DFT results

With RPBE on rescaled r2SCAN geometries, we obtain for an unsupported 0.23-nm-thick nanosheet with (10-10) faces, made of Ru in P6_3/mmc (slab of 2 atomic layers cleaved to leave Ru 0.78 Å above the underlying plane on each face) (remark: the relaxation wasn't fully converged) a g(EF), electronic density of states per atom at the Fermi level of 1.42 states/(eV atom).
Calculations on Si-site Sb (SbSi) in beta-Si3N4 (defects of charge +1 at 1×10²⁰ cm⁻³, no scattering by free electrons or holes, mean over crystal directions) with HSE06 (partly with r2SCAN force constants) + T-matrix and Boltzmann transport (remark: the same calculation in r2SCAN missed its lab check on dopants that give free carriers; the defect's scattering is probably a little low; may not be converged in the phonon mesh; this method makes the pure crystal's conductivity far too high; a defect's relative effect may be much too large) yield a suppression of the phonon thermal conductivity at 300 K of 65 %.
With LDA, we obtain for zinc blende Ga0.75Sc0.25N with O on 6.25% of the anion sites and compensating vacancies on 2.08% of the cation sites (stress-free, one quasi-random Ga35Sc12N45O3 cell) (remark: not checked against measurements) a lattice parameter a of 4.543 Å.
With ωB97M-V//PBE0-D3(BJ), we obtain for the gas-phase reaction TeH(OEt) → TeH + OEt (remark: not checked against measurements; spin-orbit coupling is treated only roughly) a reaction enthalpy for bond cleavage at 298 K of 192.7 kJ mol⁻¹, a G(products) − G(reactants) at 298 K and 1 bar of 147 kJ mol⁻¹, a G(products) − G(reactants) at 500 K and 1 bar of 115 kJ mol⁻¹ and a G(products) − G(reactants) at 700 K and 1 bar of 84 kJ mol⁻¹.